DFT results

Q: What does r²SCAN give for an O atom (bonded to 3 In and 1 Ga at 1.87 to 2.32 Å) in amorphous InGaZnO<sub>4</sub> quenched at 270 K/ps (pristine, quenched model 8) (remark: such values missed their lab check; a learned potential made the glass)?
A: The NQCC C_Q for ¹⁷O is -2.72 MHz and the asymmetry parameter of the nuclear quadrupole interaction is 0.28.

Task: estimate the PBEsol result for W self-diffusion along the Σ3 (110) twist grain boundary in bcc W (remark: the same calculation in r2SCAN missed its lab check).
Answer: E<sub>m</sub>(V_W) along [1-12] 1.45 eV, E<sub>m</sub>(V_W) along [1-1-1] 1.26 eV, W SIA migration energy along [1-12] 0.20 eV and W SIA migration energy along [1-1-1] 0.20 eV

Task: estimate the ωB97M-V//ωB97X-D3(BJ) result for the reactant complex of the gas-phase abstraction ZrCl4 + SiH3 → ZrCl3 + SiH3Cl (doublet) (remark: not checked against measurements).
Answer: H(298 K) − ΣH(free reactants, 298 K) -18.5 kJ mol⁻¹

Q: What does r²SCAN give for polar Pca2₁ orthorhombic HfO<sub>2</sub> (monodomain (111) film at a biaxial strain of +2%, Voigt axes set with 1 on the long axis and 3 on the polarization vector counted from the fluorite structure) (remark: not checked against measurements)?
A: The effective piezoelectric coefficient d<sub>33</sub>,f of a clamped film along the film normal is -1.33 pm/V.

Task: estimate the HSE06 result for a single S vacancy in suspended monolayer 2H-WS<sub>2</sub> subjected to 2% equibiaxial tension (remark: not checked against measurements).
Answer: neutral formation energy referenced to α-S 3.41 eV, zero-charge formation energy in W-rich growth conditions 2.06 eV and zero-charge formation energy in S-rich growth conditions 3.41 eV

Q: What does PBE0-D3(BJ)//ωB97X-D3(BJ) give for the homogeneous gas reaction in which AlCl3 and SiH2I2 swap ligands to yield AlCl2I and SiH2ClI (remark: not checked against measurements)?
A: The enthalpy barrier at 298 K with respect to the free reactants on the singlet potential energy surface is 23.0 kJ mol⁻¹.

Task: estimate the r²SCAN + SOC + Boltzmann transport with a constant mean free path result for tetragonal LuNi<sub>2</sub>Si<sub>2</sub> (#139) (at the r2SCAN equilibrium geometry) (remark: the same calculation in r2SCAN missed its lab check).
Answer: apparent carrier concentration from the magnitude of the mean Hall coefficient at 295 K 42.4 ×10²² cm⁻³ and Hall-effect mobility at 295 K per nm of carrier mean free path 0.151 cm² V⁻¹ s⁻¹

Task: estimate the PBE0-D3(BJ) on r²SCAN+rVV10 geometries result for one H2 molecule in amorphous AlN network (site of lowest insertion energy in one supercell, nearest atom of the unperturbed glass 2.25 Å from its center, tightest contact H–N 2.01 Å) (remark: not checked against measurements; a learned potential made the glass; for the intact gas, which may also react with the glass).
Answer: E<sub>sol</sub> (vs. free gas, < 0 if bound) 0.40 eV

Q: What does RPBE ΔSCF on r²SCAN+rVV10 geometries give for a Cl atom (bonded to B, and to Ti of the surface; one of 3 alike) of intact adsorbed BCl3 on pristine TiN(100) (coverage 0.86 × 10¹⁴ cm⁻²) (remark: its lab check passed, but had no case like this)?
A: The Cl 2p3/2 binding energy (referenced to the Fermi level, calibrated to one measured line) is 200.07 eV.

Q: What does HSE06 (partly with r²SCAN force constants) + T-matrix give for Bi on Mg's site in MgO (Fm-3m) (charge +1) (remark: not checked against measurements; the defect's scattering is probably a little low; a weak resonance can come from the cell's size)?
A: The resonance frequency for phonon scattering is 3.2 THz.

Task: estimate the PBEsol + defect scattering theory result for an Al vacancy (V<sub>Al</sub>) in hexagonal Al<sub>3</sub>Ir (#194) (Al site, Wyckoff position 4f) (remark: not checked against measurements; the lattice has imaginary phonons in one or more functionals; may not be converged with the cell's size; a host atom left its site as it relaxed).
Answer: average residual resistivity per at.% over crystal directions, dilute limit 44.1 μΩ cm per at.%

Q: What does r²SCAN give for Cu→Rh substitution (Cu in place of Rh) at the Σ3 (112)[1-10] symmetric tilt GB in CsCl-structure RhAl (substitutional at the most open Rh site, one solute per 0.87 nm²) (remark: not checked against measurements)?
A: The segregation energy E<sub>seg</sub> (zero: solute substituting in bulk RhAl, negative: bound) is -0.16 eV.

Task: estimate the rev-vdW-DF2 with HSE06 band edges result for Nb on the Si site (Nb<sub>Si</sub>) in alpha-quartz silicon dioxide (Δμ<sub>i</sub> = 0 for all elements, relative to the elemental phases) (remark: not converged with the cell's size; not checked against measurements).
Answer: defect formation enthalpy with the Fermi energy at midgap 1.56 eV and ground-state defect charge for E<sub>F</sub> − E<sub>V</sub> = E<sub>g</sub>/2 1 e

Task: estimate the r²SCAN result for Nb on the Si site (Nb<sub>Si</sub>) in beta-silicon nitride (defect charge of +1).
Answer: on-site force constant of Nb along the softest direction 32.5 eV/Å², intermediate principal on-site spring constant k<sub>mid</sub> of niobium 39.9 eV/Å² and maximum principal value of the onsite force-constant tensor Φ<sub>ii</sub> of the niobium atom 48.2 eV/Å²

Q: What does PBE0-D3(BJ) give for the gas-phase reaction BBr → B + Br?
A: The r(B-Br), leaving ligand, reactant geometry is 1.889 angstrom, the total Wiberg-Mayer bond index to the leaving ligand is 1.64, the relaxed force constant (1/compliance constant) of the scissile bond is 266 N/m, the QTAIM charge of the leaving ligand in the reactant is -0.66 e and the vertical bond dissociation energy, electronic energy only is 443 kJ mol⁻¹.

Q: What does r²SCAN+rVV10 give for tetragonal (P42/nmc) HfO<sub>2</sub> doped with Sn on 6.25% of the cation sites, plus uncompensated vacancies on 1.56% of the O sites (fully relaxed Hf<sub>30</sub>Sn<sub>2</sub>O<sub>63</sub> supercell, one special quasi-random structure) (remark: not checked against measurements; the tetragonal cell is distorted, and is tetragonal only on average)?
A: The min(a<sub>pc</sub>, b<sub>pc</sub>, c<sub>pc</sub>) is 5.060 angstrom, the second-longest pseudocubic lattice parameter is 5.064 angstrom and the length of the longest pseudocubic cell edge is 5.189 angstrom.

Task: estimate the DD-RSH-CAM result for Si on the O site (Si<sub>O</sub>) in alpha-aluminum oxide.
Answer: PL FWHM (300 K, hole capture, initial charge +3) 0.88 eV

Q: What does rev-vdW-DF2 give for cyclo[C(CHCH<sub>3</sub>)CHCHCHCH]* → cyclo[C(CHCH<sub>2</sub>)CHCHCHCH]* + H* on Al/Ir-terminated IrAl(110) (remark: this method missed its lab check)?
A: The E<sub>a</sub> from the adsorbed reactant is 0.58 eV and the E<sub>TS</sub> relative to the gas-phase reactant is -1.84 eV.

Task: estimate the rev-vdW-DF2 result for SiOH adspecies on the Si termination of tetragonal MoSi<sub>2</sub>(112) (remark: the surface itself rearranges).
Answer: shortest Si-Si bond length at the adsorbate/surface interface 2.35 angstrom, d(Si_ads–Mo_surf), shortest 2.65 angstrom, adsorbate O–H bond length 0.97 angstrom and adsorbate O–Si bond length 1.66 angstrom

Q: What does r²SCAN give for a substrate-free layer, 1.22 nm thick, parallel to the (11-20) plane of hexagonal ruthenium metal (#194) (9-layer slab) (remark: not checked against measurements; magnetic here, unlike the bulk, perhaps spuriously)?
A: The excess energy with respect to bulk at 0 K is 0.494 eV atom⁻¹ and the excess energy normalized by the nominal surface area at 0 K is 3.56 J m-2.

Task: estimate the scalar-relativistic r²SCAN result for an isolated pair of neutral Be and Ag atoms (lowest electronic state found, head-on collision, by centre-of-mass energy) (remark: not checked against measurements).
Answer: apsis of the collision at 1000 eV 0.3603 angstrom and apsis of the collision at 3000 eV 0.2233 angstrom

Q: What does PBE0-D3(BJ)//ωB97X-D3(BJ) give for the electron-induced ion-pair dissociation of gaseous CH<sub>3</sub>CF<sub>3</sub> into CH<sub>3</sub>⁺ and CF<sub>3</sub>⁻ (parent molecule: 1,1,1-trifluoroethane) (remark: not checked against measurements)?
A: The 0 K thermochemical threshold energy is 12.71 eV.

Task: estimate the r²SCAN+rVV10 result for a free-standing ZrO<sub>2</sub> slab (parent phase: polar orthorhombic Pca21, orientation: (101), cation layers: 8) (polar c axis, coverage of 4 H<sub>2</sub>O per 37 Å² on each face) (remark: this method missed its lab check; includes the effect of the field from its faces' net charge; it may have no barrier to the lower form; only metastable).
Answer: mean H<sub>2</sub>O uptake energy per molecule, relative to the adsorbate-free film (negative if downhill) -1.423 eV

Q: What does LDA give for Hf<sub>0.5</sub>Zr<sub>0.5</sub>O<sub>2</sub>, tetragonal, S.G. P42/nmc, cation sites 9.38% Y and 9.38% P (fully relaxed Hf<sub>13</sub>Zr<sub>13</sub>Y<sub>3</sub>P<sub>3</sub>O<sub>64</sub> supercell, one special quasi-random structure) (remark: not checked against measurements)?
A: The average ion-clamped dielectric constant ε<sub>∞</sub> is 5.02.